First-principles data

BaAuPb3 (I4mm)
functional: DFT (LDA)
formation enthalpy: -0.41 eV/atom

PtNi5Sn2 (I4/mmm)
functional: LAK
formation enthalpy: -0.09 eV/atom

CuSi2 (P4/mmm)
functional: WC
formation enthalpy: 0.18 eV/atom

GaInO4Zn (Imma)
functional: DFT-HSE06
remark: doubtful: it includes the strain energy of another functional's geometry
formation enthalpy: -1.73 eV/atom

Al3Ga2PSb4 (R3m)
functional: OFR2
remark: doubtful: it includes the strain energy of another functional's geometry
formation enthalpy: -0.24 eV/atom

HfSiTi (I4/mmm)
functional: PET-MAD-S 1.6 (machine-learned potential)
formation enthalpy: -0.76 eV/atom

SiV2 (I4/mcm)
functional: optPBE-vdW
formation enthalpy: -0.36 eV/atom

TlCd2BO3BrCl (R3)
functional: rSCAN
remark: doubtful: it includes the strain energy of another functional's geometry
formation enthalpy: -1.60 eV/atom

Nb7Ge (Pm-3)
functional: DFT-PBEsol
formation enthalpy: -0.17 eV/atom

Hf3In2Ru (P4/mmm)
functional: vdW-DF2
formation enthalpy: -0.17 eV/atom

C3TaTi2 (P-3m1)
functional: DFT-r2SCAN
formation enthalpy: -0.98 eV/atom

Li3NaSe6Zr2 (C2)
functional: DFT-PBEsol
formation enthalpy: -1.32 eV/atom